Relaxed structures from a DFT study of these cases:
- an O vacancy with added H near the interface of HfO2 on Si(001)
- an O vacancy near the interface of HfO2 on Si(001)

They can include metastable forms and reference structures, such as a clean host or a free molecule. Learned potentials proposed many of the starting structures, and made any amorphous part.

A periodic cell (H5Hf39O89Si104, charge +3), relaxed in r2SCAN:
237
Lattice="10.8885 0 0 0 10.8885 0 -0.3885 -0.5417 31.6355" pbc="T T T"
O 1.304 9.345 0.124
O 1.238 4.177 0.233
Si 7.625 8.34 0.364
Si 0.144 10.475 0.435
Si 5.332 10.674 0.405
Si 2.41 3.057 0.551
Si 7.441 3.164 0.696
Si 5.822 4.958 0.715
Si 0.005 5.18 0.678
Si 2.368 8.214 0.66
Si 1.238 1.303 1.682
Si 9.31 9.447 1.681
Si 6.535 1.311 1.793
Si 9.315 3.99 1.9
Si 3.98 4.089 1.924
Si 6.698 6.768 1.887
Si 3.916 9.473 1.861
Si 1.155 6.741 1.975
Si 8.008 -0.04 3.085
Si 10.732 2.584 3.142
Si 2.561 0.001 3.165
Si 5.287 8.106 3.21
Si 10.629 8.136 3.193
Si 5.233 2.632 3.256
Si 2.601 5.43 3.268
Si 8.069 5.445 3.271
Si 9.362 1.275 4.521
Si 1.205 3.998 4.518
Si 6.647 4.036 4.546
Si 1.167 9.506 4.502
Si 6.675 9.495 4.507
Si 3.894 1.296 4.609
Si 3.931 6.785 4.614
Si 9.397 6.777 4.638
Si 5.311 -0.059 5.898
Si 10.716 -0.057 5.905
Si 2.547 2.676 5.933
Si 8.024 2.667 5.882
Si 5.295 5.39 5.929
Si 10.778 5.381 5.912
Si 8.004 8.147 5.923
Si 2.536 8.154 5.899
Si 9.391 4.027 7.242
Si 3.935 9.483 7.247
Si 1.187 1.309 7.268
Si 6.666 1.309 7.263
Si 3.929 4.032 7.291
Si 1.228 6.755 7.284
Si 6.659 6.767 7.269
Si 9.376 9.479 7.293
Si 2.583 -0.043 8.595
Si 8.019 -0.044 8.645
Si 5.308 2.666 8.634
Si 10.739 2.684 8.619
Si 8.046 5.404 8.592
Si 5.28 8.115 8.61
Si 10.742 8.11 8.64
Si 2.587 5.404 8.658
Si 3.923 1.301 9.982
Si 9.395 1.332 9.983
Si 1.21 4.029 10.001
Si 6.693 4.057 9.954
Si 9.394 6.73 9.999
Si 3.963 6.764 10.009
Si 1.254 9.477 9.963
Si 6.636 9.463 9.979
Si 5.267 -0.071 11.341
Si -0.085 -0.021 11.295
Si 8.06 2.729 11.325
Si 5.342 5.391 11.337
Si 7.984 8.07 11.321
Si 2.578 2.667 11.354
Si -0.12 5.393 11.386
Si 2.595 8.124 11.355
Si 9.416 9.465 12.533
Si 6.631 1.377 12.585
Si 1.231 1.318 12.748
Si 3.963 4.04 12.676
Si 1.285 6.741 12.735
Si 9.415 4.044 12.77
Si 6.668 6.71 12.767
Si 3.929 9.459 12.764
Si 8.072 0.011 13.761
Si -0.17 8.13 13.944
Si 5.306 2.688 14.03
Si 2.575 -0.043 14.134
Si -0.064 2.72 14.145
Si 2.704 5.387 14.12
Si 5.264 8.044 14.118
Si 8.043 5.364 14.167
Si 6.773 9.536 15.087
Si 9.319 1.296 15.258
Si 9.495 6.756 15.418
Si 1.182 9.402 15.393
Si 3.97 1.351 15.465
Si 6.637 3.971 15.501
Si 1.355 4.066 15.552
Si 4.012 6.687 15.678
Si 5.633 0.08 16.493
Si 8.174 8.344 16.475
Si 10.42 10.604 16.529
Si 2.044 7.611 16.643
Si 7.75 2.289 16.695
Si 0.381 5.869 16.714
Si 2.966 2.936 16.926
Si 5.262 5.08 17.08
O 6.691 1.097 17.234
O 9.246 9.509 17.205
H 4.029 9.594 17.258
O 4.085 3.984 17.643
O 7.161 7.754 17.587
O 4.873 9.88 17.646
H 8.402 2.851 17.906
O 10.663 0.456 18.015
H 2.166 8.136 18.032
O 0.034 5.466 18.259
O 2.471 2.296 18.385
O 6.069 5.443 18.459
Hf 5.906 8.301 19.003
O 7.248 9.816 19.222
Hf 9.16 10.373 19.194
O 3.968 7.511 19.43
Hf 1.036 1.346 19.485
O 1.672 10.264 19.667
O 8.243 1.133 19.835
O 5.223 1.814 19.818
O -0.197 2.9 19.911
Hf 10.209 4.903 19.975
O 8.726 6.315 19.957
Hf 3.816 3.121 20.141
Hf 6.923 5.268 20.336
O 9.875 8.878 20.261
Hf 3.187 9.179 20.404
O 5.077 9.788 20.412
O 8.432 3.89 20.5
O 2.342 4.542 20.502
O 6.582 7.354 20.637
Hf 6.434 0.497 20.653
O 4.846 4.899 20.793
O 10.484 0.459 20.856
O 2.28 1.913 21.009
Hf 3.277 6.321 21.027
O 1.666 7.86 21.195
Hf 9.134 2.15 21.371
Hf 8.472 7.823 21.355
O 0.383 5.408 21.605
Hf 0.55 9.674 21.614
O 7.54 9.832 21.843
O 7.201 1.921 22.023
O 4.207 7.895 22.037
O 2.555 10.244 22.001
O 4.024 2.942 22.291
Hf 1.597 3.8 22.379
O 6.782 5.173 22.392
O 9.092 6.25 22.544
O 5.245 0.306 22.564
O 10.604 2.894 22.626
O 10.02 8.573 22.731
Hf 3.316 0.971 22.852
O 3.099 5.465 22.907
Hf 5.654 9.049 22.853
Hf 5.066 4.49 23.245
Hf 0.125 6.719 23.164
O 7.405 7.972 23.321
O 9.011 0.892 23.421
O 1.9 2.166 23.645
O 0.496 10.429 23.567
Hf 8.597 9.805 23.794
Hf 6.86 1.51 24.024
O 0.921 5.003 24.097
Hf 7.77 5.961 24.102
Hf 0.063 1.49 24.198
O 6.265 3.356 24.282
O 1.626 7.715 24.286
O 6.714 10.377 24.404
O 3.17 -0.169 24.541
O 5.64 6.064 24.518
O 4.9 8.671 24.712
O 9.957 6.647 24.909
Hf 2.69 5.989 24.996
O 3.705 4.189 25.111
O 8.579 4.442 25.263
Hf 1.541 9.595 25.328
O 5.072 1.443 25.452
O 0.248 2.885 25.597
O 8.873 9.625 25.717
O 7.98 1.517 25.784
O 0.728 0.472 25.895
Hf 10.54 4.813 25.871
O 7.632 7.053 25.863
Hf 4.691 10.376 25.911
Hf 5.664 7.347 26.142
O 3.672 6.895 26.495
Hf 4.32 2.962 26.551
O 1.451 5.716 26.557
Hf 9.382 7.773 26.656
O 0.311 8.706 26.741
O 3.019 9.548 26.801
Hf 7.782 3.297 26.882
O 5.916 4.161 26.892
O 6.162 9.26 27.001
Hf 7.977 -0.107 27.355
O 2.455 2.749 27.433
O 9.769 3.409 27.403
Hf 0.453 1.854 27.461
O 9.896 6.012 27.553
O 4.451 0.435 27.903
O 9.779 0.52 27.913
O 7.065 1.709 28.037
O 6.107 6.767 28.098
Hf 2.372 6.732 28.186
O 8.859 8.925 28.241
O 1.397 0.258 28.613
O 7.812 4.348 28.746
O 3.676 5.303 28.676
O 4.73 2.978 28.792
Hf -0.105 9.759 28.779
Hf 3.096 9.981 28.842
Hf 5.846 4.915 28.899
O 1.606 8.525 29.012
Hf 10.069 4.657 29.095
O 6.873 -0.443 29.177
O 0.496 3.023 29.176
O 1.19 5.43 29.195
O 4.283 8.391 29.151
Hf 6.291 8.484 29.237
Hf 5.614 1.197 29.33
Hf 2.463 3.679 29.254
O 7.447 7.322 30.454
O 4.388 -0.099 30.584
O 10.161 10.28 30.559
O 2.794 2.4 30.744
H 7.218 2.291 30.83
O 5.343 4.882 30.792
O 9.77 5.156 30.962
H 2.624 7.005 31.124
O 6.045 8.97 31.505

A periodic cell (H5Hf39O89Si104, charge +3), relaxed in r2SCAN:
237
Lattice="10.8885 0 0 0 10.8885 0 -0.3885 -0.5417 31.6355" pbc="T T T"
O 1.275 9.339 0.108
O 1.202 4.16 0.222
Si 7.602 8.34 0.366
Si 0.132 10.487 0.425
Si 5.303 10.669 0.391
Si 2.389 3.058 0.546
Si 7.415 3.162 0.699
Si 5.8 4.959 0.706
Si 10.869 5.176 0.667
Si 2.342 8.214 0.658
Si 1.22 1.306 1.689
Si 9.287 9.459 1.673
Si 6.502 1.309 1.79
Si 9.289 3.996 1.901
Si 3.954 4.096 1.922
Si 6.67 6.769 1.888
Si 3.887 9.477 1.861
Si 1.127 6.739 1.971
Si 7.978 -0.038 3.088
Si 10.706 2.589 3.147
Si 2.537 0.003 3.175
Si 5.26 8.11 3.214
Si 10.602 8.14 3.19
Si 5.202 2.634 3.258
Si 2.573 5.433 3.273
Si 8.041 5.447 3.277
Si 9.332 1.28 4.528
Si 1.177 4.003 4.53
Si 1.139 9.507 4.511
Si 6.645 9.498 4.519
Si 3.868 1.3 4.622
Si 6.618 4.037 4.554
Si 3.902 6.79 4.622
Si 9.369 6.783 4.644
Si 5.28 -0.057 5.918
Si 10.686 -0.053 5.915
Si 2.518 2.68 5.948
Si 7.993 2.671 5.898
Si 5.267 5.394 5.94
Si 10.748 5.388 5.928
Si 7.977 8.15 5.936
Si 2.507 8.157 5.914
Si 1.154 1.313 7.284
Si 6.635 1.313 7.286
Si 3.901 4.038 7.309
Si 9.359 4.032 7.262
Si 1.199 6.762 7.305
Si 6.631 6.769 7.284
Si 3.9 9.486 7.274
Si 9.347 9.485 7.309
Si 2.542 -0.037 8.624
Si 10.707 2.687 8.642
Si 8.013 5.407 8.619
Si 5.254 8.115 8.633
Si 7.991 -0.04 8.669
Si 5.276 2.671 8.66
Si 2.561 5.409 8.68
Si 10.712 8.119 8.663
Si 3.885 1.308 10.01
Si 9.362 1.337 10.014
Si 1.181 4.035 10.022
Si 6.662 4.059 9.989
Si 9.363 6.739 10.022
Si 3.943 6.762 10.039
Si 1.21 9.489 10.005
Si 6.607 9.467 10.006
Si 5.237 -0.062 11.364
Si -0.139 -0.014 11.353
Si 2.539 2.675 11.388
Si 8.028 2.728 11.364
Si 5.312 5.383 11.387
Si 10.742 5.402 11.405
Si 2.58 8.139 11.374
Si 7.953 8.072 11.355
Si 6.588 1.382 12.629
Si 9.346 9.478 12.601
Si 3.931 4.024 12.731
Si 1.27 6.755 12.74
Si 1.192 1.332 12.795
Si 9.392 4.055 12.795
Si 6.646 6.711 12.809
Si 3.911 9.471 12.795
Si 7.967 -0.001 13.854
Si 10.714 8.142 13.952
Si 5.263 2.659 14.104
Si 2.675 5.408 14.145
Si 2.564 -0.018 14.164
Si -0.108 2.739 14.195
Si 8.028 5.36 14.209
Si 5.25 8.059 14.156
Si 6.665 9.552 15.245
Si 9.24 1.319 15.291
Si 9.517 6.761 15.42
Si 1.171 9.429 15.396
Si 6.613 3.958 15.544
Si 3.954 1.299 15.574
Si 1.338 4.1 15.59
Si 3.998 6.707 15.697
Si 10.414 -0.234 16.509
Si 8.222 8.364 16.459
Si 2.059 7.668 16.663
Si 5.453 -0.055 16.809
Si 7.639 2.231 16.771
Si 0.396 5.919 16.759
Si 2.981 2.978 16.933
Si 5.267 5.122 17.104
O 9.275 9.54 17.203
O 6.59 1.051 17.342
O 7.291 7.706 17.601
O 4.116 4.004 17.683
O 10.657 0.538 17.983
H 8.3 2.821 17.963
O 4.762 9.836 18.006
H 2.186 8.235 18.059
O 0.055 5.527 18.311
O 2.476 2.37 18.402
O 6.073 5.537 18.476
Hf 6.013 8.248 18.967
Hf 9.19 10.419 19.18
O 7.317 9.772 19.271
Hf 1 1.472 19.442
O 4.083 7.455 19.397
O 1.647 10.399 19.588
Hf 3.32 9.319 19.73
O 8.224 1.154 19.824
O 5.108 1.666 19.844
O -0.221 2.983 19.892
O 8.741 6.372 19.939
Hf 10.23 4.994 20.025
Hf 3.852 3.147 20.128
O 9.948 8.899 20.221
Hf 6.934 5.308 20.363
O 8.447 3.944 20.531
O 2.373 4.522 20.519
O 5.145 9.643 20.571
Hf 6.434 0.46 20.663
O 6.618 7.378 20.709
O 10.481 0.491 20.785
O 4.889 4.871 20.799
O 1.874 8.001 20.826
O 2.273 1.856 21.017
Hf 3.247 6.448 21.018
Hf 9.139 2.176 21.346
Hf 8.527 7.872 21.34
Hf 0.653 9.689 21.421
O 0.495 5.587 21.586
O 7.58 9.842 21.846
O 2.857 10.055 21.754
O 7.227 1.916 22.016
O 4.274 7.697 22.206
O 4.059 2.922 22.265
H 3.128 9.273 22.289
Hf 1.655 3.853 22.378
O 6.817 5.176 22.407
O 9.11 6.277 22.517
O 5.266 0.349 22.571
O -0.24 2.933 22.573
O 10.122 8.656 22.718
Hf 3.311 0.989 22.775
Hf 5.694 8.989 22.764
O 3.092 5.431 22.898
Hf 5.069 4.522 23.192
Hf 0.094 6.75 23.217
O 0.848 -0.31 23.282
O 7.458 7.977 23.318
O 9.1 0.856 23.4
O 2.001 2.249 23.659
Hf 8.567 9.809 23.8
Hf 6.81 1.516 23.992
Hf 0.146 1.493 24.091
O 0.912 5.021 24.093
Hf 7.783 5.962 24.106
O 1.662 7.744 24.193
O 6.227 3.351 24.252
O 3.237 -0.247 24.408
O 6.705 10.37 24.393
O 5.679 6.04 24.526
O 4.947 8.644 24.685
O 9.936 6.628 24.919
Hf 2.701 5.98 24.977
O 3.712 4.214 25.11
O 8.584 4.422 25.24
Hf 1.596 9.594 25.272
O 5.037 1.434 25.406
O 0.253 2.858 25.546
O 8.877 9.609 25.718
O 0.704 0.427 25.778
O 7.92 1.491 25.765
Hf 4.742 10.352 25.841
Hf 10.545 4.784 25.859
O 7.649 7.05 25.87
Hf 5.675 7.334 26.127
Hf 4.323 2.957 26.517
O 1.455 5.714 26.535
O 3.668 6.909 26.472
Hf 9.405 7.767 26.663
O 0.34 8.685 26.666
O 3.036 9.572 26.729
Hf 7.79 3.269 26.863
O 5.932 4.131 26.881
O 6.179 9.247 26.988
Hf 7.982 -0.127 27.349
Hf 0.461 1.832 27.399
O 2.463 2.72 27.389
O 9.782 3.387 27.368
O 9.911 5.989 27.546
O 4.488 0.407 27.87
O 9.8 0.506 27.867
O 7.103 1.692 28.054
O 6.109 6.746 28.094
Hf 2.385 6.713 28.169
O 8.901 8.918 28.245
O 1.417 0.248 28.542
O 3.689 5.271 28.63
O 7.826 4.327 28.728
O 4.731 2.949 28.773
Hf -0.089 9.761 28.77
Hf 3.113 9.978 28.789
Hf 5.857 4.891 28.886
O 1.609 8.521 28.968
O 0.507 2.988 29.124
Hf 10.08 4.628 29.078
O 4.26 8.361 29.105
O 6.882 -0.475 29.169
Hf 2.473 3.648 29.22
O 1.208 5.398 29.179
Hf 6.27 8.462 29.232
Hf 5.627 1.175 29.312
O 7.43 7.319 30.455
O 10.186 10.316 30.54
O 4.375 -0.119 30.551
O 2.776 2.399 30.74
H 7.197 2.288 30.833
O 5.335 4.87 30.776
O 9.765 5.146 30.936
H 2.602 7.007 31.122
O 6.01 8.956 31.496

A periodic cell (H5Hf39O89Si104, charge +1), relaxed in r2SCAN:
237
Lattice="10.8885 0 0 0 10.8885 0 -0.3885 -0.5417 31.6355" pbc="T T T"
O 1.323 9.364 0.151
O 1.189 4.153 0.267
Si 7.639 8.38 0.407
Si 0.155 10.498 0.397
Si 5.345 10.694 0.429
Si 2.403 3.082 0.554
Si 7.433 3.189 0.737
Si 5.818 4.984 0.741
Si 10.87 5.199 0.65
Si 2.378 8.23 0.689
Si 1.223 1.33 1.68
Si 9.318 9.502 1.694
Si 6.516 1.345 1.829
Si 9.294 4.043 1.918
Si 3.958 4.13 1.936
Si 6.681 6.807 1.91
Si 3.909 9.511 1.886
Si 1.125 6.764 1.97
Si 7.999 0.004 3.104
Si 10.714 2.624 3.142
Si 2.536 0.036 3.176
Si 5.268 8.144 3.234
Si 10.614 8.175 3.199
Si 5.204 2.676 3.275
Si 2.572 5.469 3.277
Si 8.043 5.486 3.296
Si 9.334 1.333 4.536
Si 1.172 4.044 4.528
Si 1.138 9.549 4.518
Si 6.649 9.547 4.523
Si 3.855 1.346 4.622
Si 6.611 4.085 4.568
Si 3.892 6.835 4.627
Si 9.364 6.833 4.651
Si 5.273 -0.005 5.91
Si 10.679 -0.005 5.917
Si 2.508 2.728 5.947
Si 7.987 2.72 5.903
Si 5.253 5.445 5.946
Si 10.741 5.433 5.923
Si 2.499 8.204 5.92
Si 7.968 8.202 5.938
Si 1.139 1.37 7.28
Si 6.615 1.369 7.282
Si 3.878 4.094 7.307
Si 9.345 4.093 7.259
Si 1.178 6.813 7.302
Si 6.609 6.836 7.281
Si 3.887 9.548 7.263
Si 9.327 9.542 7.309
Si 2.527 0.022 8.611
Si 10.689 2.746 8.635
Si 7.993 5.477 8.602
Si 5.229 8.186 8.628
Si 7.964 0.017 8.664
Si 5.252 2.731 8.651
Si 2.534 5.464 8.677
Si 10.685 8.171 8.655
Si 3.854 1.376 10
Si 9.331 1.404 9.996
Si 1.149 4.096 10.023
Si 6.631 4.141 9.959
Si 3.899 6.843 10.02
Si 9.327 6.804 10.02
Si 6.573 9.539 10.009
Si 1.183 9.551 9.977
Si 10.724 0.047 11.316
Si 7.997 2.817 11.324
Si 5.278 5.476 11.345
Si 5.197 0.017 11.362
Si 2.509 2.736 11.386
Si 10.697 5.461 11.402
Si 7.917 8.143 11.354
Si 2.518 8.199 11.363
Si 6.553 1.498 12.586
Si 9.331 9.55 12.574
Si 3.895 4.138 12.683
Si 1.199 6.822 12.742
Si 1.137 1.389 12.774
Si 9.339 4.118 12.793
Si 6.595 6.783 12.797
Si 3.842 9.544 12.766
Si 7.972 0.131 13.766
Si 5.254 2.823 14.049
Si 10.638 8.199 13.974
Si 2.485 0.031 14.15
Si 2.613 5.471 14.117
Si 5.174 8.138 14.116
Si -0.165 2.786 14.182
Si 7.973 5.431 14.204
Si 6.648 9.673 15.072
Si 9.191 1.379 15.313
Si 3.875 1.491 15.413
Si 1.082 9.48 15.424
Si 9.4 6.838 15.455
Si 6.57 4.078 15.589
Si 1.269 4.151 15.552
Si 3.91 6.782 15.66
Si 8.022 8.442 16.432
Si 5.454 0.194 16.489
Si 10.286 -0.231 16.55
Si 1.941 7.673 16.662
Si 7.611 2.332 16.796
Si 0.285 5.919 16.751
Si 2.899 3.039 16.923
H 4.077 9.414 17.014
Si 5.159 5.253 17.116
O 9.119 9.555 17.193
O 6.51 1.156 17.311
O 6.802 7.864 17.306
O 4.025 4.093 17.572
O 4.538 10.062 17.58
O 10.592 0.443 18.02
H 8.274 2.843 18.019
H 2.141 8.124 18.063
O 2.46 2.325 18.343
O -0.012 5.442 18.267
O 5.823 5.738 18.54
Hf 6.054 7.94 19.163
Hf 9.275 10.181 19.317
O 7.865 8.816 19.442
Hf 1.025 1.372 19.452
O 1.652 10.275 19.51
O 3.963 7.856 19.569
O 10.601 2.805 19.78
Hf 3.621 9.907 19.751
O 8.111 0.812 19.895
O 8.577 6.08 19.881
O 5.933 2.867 20.009
Hf 10.128 4.809 19.992
O 5.624 9.852 20.094
Hf 3.924 3.096 20.234
O 10.181 8.696 20.333
O 2.5 4.527 20.535
Hf 6.861 4.894 20.469
O 8.507 3.694 20.644
O 10.524 0.342 20.788
Hf 6.231 0.87 20.757
O 6.565 7.061 20.846
O 2.112 1.948 21.07
O 4.85 4.995 21.054
Hf 3.357 6.556 21.163
Hf 8.449 7.81 21.24
Hf 9.225 1.942 21.397
Hf 0.859 9.528 21.49
O 0.363 5.231 21.566
O 1.558 7.593 21.586
O 2.978 9.988 21.604
O 7.574 9.77 21.922
O 7.331 1.875 22.207
O 4.105 2.82 22.275
Hf 1.678 3.772 22.323
O 4.444 7.709 22.287
O 6.939 4.864 22.514
O 9.172 6.279 22.451
O 5.292 0.295 22.586
O -0.198 2.777 22.564
Hf 3.262 0.819 22.695
O 10.192 8.679 22.851
Hf 5.74 9.03 22.946
O 3.099 5.427 22.95
Hf 0.2 6.709 23.029
O 1.115 -0.305 23.259
Hf 5.056 4.474 23.25
O 9.27 0.705 23.383
O 7.478 7.903 23.354
O 2.085 2.192 23.67
Hf 8.656 9.713 23.748
Hf 0.259 1.429 24.095
Hf 6.824 1.451 24.128
O 0.923 4.992 24.074
Hf 7.879 5.935 24.055
O 1.681 7.683 24.349
O 6.033 3.209 24.448
O 3.389 -0.355 24.452
O 5.77 5.952 24.527
O 6.709 10.326 24.503
O 5.036 8.513 24.813
O 9.989 6.604 24.862
Hf 2.673 5.964 24.985
O 3.704 4.2 25.096
O 8.607 4.361 25.231
Hf 1.714 9.535 25.271
O 0.308 2.815 25.544
O 5.141 1.293 25.591
O 8.902 9.556 25.718
O 0.789 0.36 25.795
O 8.052 1.481 25.758
Hf -0.313 4.755 25.795
O 7.713 6.947 25.902
Hf 4.816 10.236 25.942
Hf 5.75 7.175 26.169
Hf 4.435 2.965 26.421
O 3.715 6.803 26.514
O 1.468 5.629 26.571
Hf 9.475 7.72 26.6
O 0.4 8.67 26.731
O 3.088 9.467 26.8
Hf 7.851 3.248 26.871
O 5.99 4.163 26.915
O 6.266 9.131 27.081
Hf 8.059 -0.193 27.33
Hf 0.535 1.787 27.371
O 2.569 2.655 27.354
O 9.831 3.342 27.367
O 9.953 5.944 27.533
O 9.866 0.46 27.853
O 4.549 0.275 27.954
O 7.132 1.641 28.006
Hf 2.403 6.645 28.158
O 6.172 6.683 28.168
O 8.958 8.865 28.227
O 1.478 0.194 28.562
O 3.735 5.241 28.677
Hf -0.029 9.693 28.716
O 4.793 2.905 28.793
O 7.877 4.262 28.764
Hf 3.157 9.908 28.844
Hf 5.911 4.835 28.919
Hf 10.153 4.586 29.043
O 1.67 8.441 29.019
O 0.586 2.939 29.098
O 6.981 -0.491 29.209
Hf 2.559 3.587 29.171
O 1.263 5.335 29.205
O 4.372 8.364 29.227
Hf 6.364 8.442 29.221
Hf 5.691 1.123 29.296
O 7.508 7.347 30.522
O 10.217 10.264 30.512
O 4.42 -0.086 30.622
O 2.805 2.418 30.771
O 5.371 4.87 30.816
H 7.242 2.316 30.884
O 9.79 5.132 30.908
H 2.651 7.005 31.177
O 6.07 8.997 31.578

A periodic cell (H5Hf39O89Si104, charge +1), relaxed in r2SCAN:
237
Lattice="10.8885 0 0 0 10.8885 0 -0.3885 -0.5417 31.6355" pbc="T T T"
O 1.314 9.341 0.141
O 1.191 4.142 0.245
Si 7.615 8.362 0.356
Si 0.153 10.479 0.394
Si 5.33 10.685 0.408
Si 2.407 3.069 0.524
Si 10.872 5.182 0.644
Si 7.434 3.169 0.713
Si 5.818 4.965 0.707
Si 2.376 8.212 0.677
Si 1.233 1.31 1.665
Si 9.307 9.468 1.665
Si 6.518 1.323 1.81
Si 9.297 4.016 1.903
Si 3.966 4.102 1.916
Si 6.685 6.784 1.882
Si 3.91 9.489 1.874
Si 1.133 6.739 1.965
Si 7.998 -0.029 3.088
Si 10.72 2.598 3.132
Si 2.541 0.012 3.169
Si 5.274 8.116 3.218
Si 10.613 8.147 3.184
Si 5.209 2.647 3.264
Si 2.581 5.436 3.268
Si 8.046 5.461 3.279
Si 9.344 1.295 4.523
Si 1.183 4.009 4.524
Si 1.144 9.517 4.508
Si 6.657 9.51 4.517
Si 3.868 1.31 4.619
Si 6.621 4.053 4.558
Si 3.906 6.799 4.618
Si 9.374 6.798 4.642
Si 5.284 -0.047 5.912
Si 10.689 -0.042 5.913
Si 2.519 2.69 5.947
Si 7.999 2.682 5.895
Si 5.265 5.408 5.943
Si 10.751 5.396 5.921
Si 2.51 8.165 5.912
Si 7.98 8.163 5.936
Si 1.154 1.325 7.283
Si 6.635 1.327 7.282
Si 9.36 4.046 7.26
Si 3.896 4.051 7.308
Si 1.196 6.771 7.301
Si 6.627 6.79 7.284
Si 3.901 9.498 7.268
Si 9.344 9.499 7.309
Si 2.542 -0.026 8.617
Si 10.706 2.699 8.643
Si 8.008 5.424 8.61
Si 5.248 8.132 8.639
Si 7.985 -0.028 8.671
Si 5.272 2.684 8.655
Si 2.553 5.418 8.683
Si 10.706 8.128 8.659
Si 3.879 1.322 10.005
Si 9.357 1.35 10.013
Si 1.174 4.043 10.031
Si 6.653 4.081 9.978
Si 3.929 6.776 10.039
Si 9.349 6.753 10.02
Si 1.206 9.499 9.992
Si 6.594 9.49 10.016
Si -0.136 -0.006 11.342
Si 8.015 2.751 11.349
Si 5.22 -0.035 11.377
Si 2.538 2.678 11.395
Si 5.299 5.398 11.383
Si 10.719 5.41 11.405
Si 2.557 8.149 11.373
Si 7.94 8.089 11.357
Si 6.573 1.429 12.627
Si 9.346 9.495 12.589
Si 3.928 4.034 12.734
Si 1.238 6.765 12.736
Si 1.19 1.329 12.799
Si 9.367 4.061 12.798
Si 6.621 6.732 12.809
Si 3.878 9.49 12.792
Si 7.976 0.045 13.811
Si 10.686 8.151 13.961
Si 5.269 2.701 14.14
Si 2.641 5.407 14.121
Si 5.216 8.09 14.145
Si 2.54 -0.024 14.199
Si -0.125 2.731 14.182
Si 7.999 5.375 14.207
Si 6.671 9.601 15.167
Si 9.23 1.324 15.298
Si 9.469 6.771 15.418
Si 1.118 9.424 15.433
Si 3.962 1.308 15.579
Si 6.601 4.029 15.611
Si 1.307 4.087 15.561
Si 3.926 6.734 15.65
Si 8.113 8.35 16.433
Si 10.321 -0.28 16.548
Si 0.335 5.882 16.739
Si 1.986 7.63 16.671
Si 5.549 -0.003 16.771
Si 7.682 2.296 16.793
Si 2.944 2.972 16.922
Si 5.165 5.225 17.109
O 9.173 9.499 17.209
O 6.981 7.662 17.345
O 6.636 1.114 17.353
O 4.053 4.043 17.597
O 10.585 0.45 18.011
H 8.385 2.842 17.981
O 4.996 9.925 18.014
H 2.17 8.071 18.076
O -0.03 5.462 18.263
O 2.469 2.335 18.377
O 5.754 5.771 18.552
Hf 5.99 8.017 19.042
Hf 9.213 10.249 19.296
Hf 0.981 1.406 19.434
O 7.712 8.991 19.422
O 1.677 10.325 19.52
O 3.926 7.872 19.63
Hf 3.651 9.965 19.727
O 10.578 2.867 19.775
O 8.081 0.915 19.882
O 8.532 6.171 19.856
O 5.885 2.933 20.01
Hf 10.089 4.877 19.978
Hf 3.882 3.139 20.155
O 10.115 8.762 20.287
O 2.46 4.616 20.435
Hf 6.813 4.99 20.43
O 8.462 3.774 20.6
O 5.479 9.805 20.646
O 10.493 0.397 20.773
Hf 6.225 0.964 20.765
O 6.486 7.182 20.805
O 2.068 2.011 21.044
O 4.809 5.08 21.029
Hf 3.231 6.494 21.017
Hf 8.402 7.861 21.188
Hf 9.207 2.026 21.364
O 0.362 5.277 21.541
O 1.531 7.644 21.532
Hf 0.837 9.591 21.471
O 2.924 10.089 21.626
O 7.671 9.898 21.882
O 7.319 1.98 22.174
O 3.974 2.96 22.225
Hf 1.665 3.802 22.304
O 9.157 6.331 22.404
O 4.313 7.768 22.361
O -0.22 2.84 22.55
O 6.9 4.954 22.472
O 5.281 0.52 22.661
Hf 3.237 0.912 22.675
Hf 5.82 9.226 22.74
O 10.197 8.71 22.819
O 3.037 5.508 22.901
Hf 0.183 6.756 22.995
H 3.745 7.897 23.137
Hf 5.016 4.549 23.208
O 1.021 -0.27 23.273
O 7.467 7.982 23.251
O 9.216 0.801 23.396
O 2.039 2.25 23.664
Hf 8.685 9.772 23.73
Hf 7.853 6.011 24.012
Hf 0.213 1.489 24.091
Hf 6.83 1.512 24.097
O 0.881 5.034 24.062
O 1.718 7.739 24.296
O 3.311 -0.233 24.45
O 5.967 3.247 24.36
O 6.73 10.36 24.365
O 5.736 6.024 24.48
O 4.991 8.623 24.695
O 9.964 6.667 24.83
Hf 2.618 5.976 24.986
O 3.678 4.248 25.062
O 8.556 4.427 25.215
Hf 1.659 9.6 25.248
O 0.265 2.877 25.535
O 5.18 1.335 25.609
O 8.873 9.634 25.706
O 0.743 0.424 25.793
O 8.011 1.523 25.778
Hf 10.525 4.815 25.779
O 7.672 7.054 25.824
Hf 4.755 10.29 25.885
Hf 5.7 7.287 26.078
Hf 4.411 3.001 26.396
O 3.685 6.861 26.469
O 1.426 5.683 26.569
Hf 9.431 7.782 26.576
O 0.36 8.722 26.688
O 3.047 9.524 26.768
Hf 7.831 3.294 26.883
O 5.97 4.185 26.879
O 6.214 9.205 27.018
Hf 8.025 -0.128 27.329
O 2.539 2.711 27.329
Hf 0.505 1.846 27.362
O 9.811 3.411 27.363
O 9.907 6.011 27.511
O 4.502 0.329 27.94
O 9.833 0.523 27.86
O 7.122 1.701 28.043
Hf 2.404 6.714 28.148
O 6.139 6.737 28.081
O 8.922 8.92 28.206
O 1.447 0.245 28.544
O 4.761 2.953 28.748
O 7.848 4.331 28.743
O 3.721 5.294 28.651
Hf -0.062 9.745 28.697
Hf 3.122 9.961 28.822
Hf 5.884 4.897 28.879
Hf 10.149 4.657 29.032
O 1.628 8.495 28.99
O 0.572 3.003 29.085
O 6.921 -0.465 29.177
Hf 2.546 3.637 29.151
O 1.25 5.403 29.188
O 4.307 8.368 29.157
Hf 6.308 8.467 29.175
Hf 5.647 1.168 29.286
O 7.448 7.337 30.456
O 10.215 10.265 30.509
O 4.393 -0.089 30.603
O 2.801 2.433 30.729
O 5.356 4.863 30.783
H 7.244 2.292 30.862
O 9.788 5.141 30.909
H 2.645 6.998 31.155
O 6.044 8.986 31.534
